Simulation summary

rev-vdW-DF2 predicts that the reaction Al(N(CH3)2)2(dmap)* → Al(N(CH3)2)(dmap)* + N(CH3)2* on Al-terminated Ni2Al3(10-11) (dmap: 1-dimethylamino-2-propoxide) (remark: the barrier may be far too high, as the path may not begin at the reactant's lowest pose) has a breaking Al-N bond distance at the TS of 3.21 Å, a magnitude of the imaginary vibrational wavenumber at the saddle point, slab kept rigid of 144 1/cm, a net Bader charge of the adsorbate at the transition state of -1.60 e and a zero-point energy contribution to the forward activation barrier of -0.02 eV. rev-vdW-DF2 gives Al(Me-amd)(CH3)* → Al(CH3)* + Me-amd* on Al/Ru-terminated RuAl(110) (Me-amd: N,N'-dimethylacetamidinate) a breaking Al-N bond distance at the TS of 2.51 Å, a magnitude of the imaginary vibrational wavenumber at the saddle point, slab kept rigid of 91 1/cm, a net Bader charge of the adsorbate at the transition state of -0.21 e and a zero-point energy contribution to the forward activation barrier of -0.02 eV. rev-vdW-DF2 predicts that the reaction Al(N(CH3)2)3* → Al(N(CH3)2)2* + N(CH3)2* on Al/Sc-terminated Al3Sc(111) precovered with 5.4 I per nm² (lateral cell area: 2.03 nm²) has a breaking Al-N bond distance at the TS of 3.10 Å, a magnitude of the imaginary vibrational wavenumber at the saddle point, slab kept rigid of 170 1/cm, a net Bader charge of the adsorbate at the transition state of -0.08 e and a zero-point energy contribution to the forward activation barrier of -0.10 eV. rev-vdW-DF2 gives the reaction AlH(N(CH3)2)* → AlH* + N(CH3)2* on Al-terminated D023-ZrAl3(110) a breaking Al-N bond distance at the TS of 3.05 Å, a magnitude of the imaginary vibrational wavenumber at the saddle point, slab kept rigid of 130 1/cm, a net Bader charge of the adsorbate at the transition state of -0.87 e and a zero-point energy contribution to the forward activation barrier of -0.05 eV.